* Fe3PtNi8 (P2/m, no. 10), neutral nickel vacancy (site 5 of 5), pure-element reservoirs, 24-atom supercell: PET-OMat-S (machine-learned potential) formation energy 1.6 eV
* 3R-CaGe2(11-20) surface, thickness t = 7.9 Å: r2SCAN calculated band gap 0.0 eV